DFT-r2SCAN run on amorphous 2:3:1 indium-gallium-zinc oxide, Ga atom (bonded to 4 O; 3.51 Å from the defect) at an O vacancy holding two H (charge 0; as two H on metals; the missing O was bonded to 2 In and 1 Ga; nearest metals Ga at 1.8 Å, In at 2.1 Å, In at 2.5 Å, Ga at 3.0 Å and Zn at 3.0 Å) (remark: not checked against measurements; a learned potential made the glass; with the core hole its sign may differ) finished: initial-state contribution to the Ga 1s binding energy shift from the average over Ga atoms in the defect-free film = -0.33 eV, ΔE_B(Ga 1s, initial state) with respect to the same site in the defect-free cell = 0.17 eV
CCSD(T)//ωB97X-D3(BJ) run on F atom loss from gas-phase C2F5CH=CH2 to form CF3CFCHCH2, parent molecule: 3,3,4,4,4-pentafluoro-1-butene (remark: not checked against measurements) finished: bond dissociation energy D_0 = 4.46 eV
DD-r²SCAN run on 4H-SiC, Fe_Si defect, at the h site of Si, total magnetic moment 5 μ_B for q = -1 and 4 μ_B for q = -2 (remark: such values missed their lab check) finished: emission linewidth at 0 K for hole capture by the -2 charge state = 0.38 eV
ωB97M-V//ωB97X-D3(BJ) run on gas-phase dissociative electron attachment e⁻ + TeCl(NEt2) → Te(NEt2)⁻ + Cl (remark: not checked against measurements) finished: thermodynamic threshold energy at 0 K = 1.08 eV
DFT-PBEsol run on hydrogen-terminated silicon (100)-(2×1) with one hydrogen atom at each end of every dimer, band of the skeletal bend at CH bonded to two C and Si (mixed with the skeletal bend at CH bonded to two C; the higher in wavenumber of 2 such; one mode per cell) at the reacting site after the step Si-H* + CoCp2 → Si-C5H5* + CoH(C5H5), simulation cell of 1.2 nm² (remark: not checked against measurements; the product may have lower forms) finished: IR intensity per cell from the dynamic dipole normal to the surface = 0.1 km/mol
HSE06 ΔSCF on r²SCAN+rVV10 geometries run on hydroxylated monoclinic HfO2(-111), with 2.3 terminal OH, 2.3 bridging OH and 2.3 H2O per nm², surface Hf atom (bonded to 6 O, and to S of the adsorbate; 2.0 Å below the adsorbate-free surface's top heavy atom) beside intact adsorbed EtSH, coverage 0.76 per nm² (remark: its lab check passed, but had no case like this; less sure for a transition metal in a compound) finished: E_B(Hf 4f7/2) − E_B(substrate Hf 4f7/2) = 0.22 eV
DFT-r2SCAN run on a-InGaO (In:Ga = 1:2), Ga atom (bonded to 5 O; to 4 O without the defect; 2.69 Å from the defect) at an O vacancy holding one H (charge +1; as H on metal; the missing O was bonded to 3 Ga; nearest metals Ga at 1.9 Å, Ga at 2.3 Å, Ga at 2.7 Å, Ga at 2.9 Å and Ga at 2.9 Å) (remark: not checked against measurements; a learned potential made the glass; without the cell's charged background, about 0.2 eV higher per unit of positive charge; with the core hole its sign may differ) finished: initial-state contribution to the Ga 1s binding energy shift from the average over Ga atoms in the defect-free film = 0.84 eV, ΔE_B(Ga 1s, initial state) with respect to the same site in the defect-free cell = 0.41 eV
HISS run on Ge_Si near the a-SiO2/a-InGaZnO4 interface, 5.7 Å deep in the a-SiO2 layer measured from interface 2, bonded to 4 O (remark: one site in one model; shallow levels aren't counted) finished: most stable charge state over the full E_F range of the a-InGaZnO4 bandgap = 0.00 e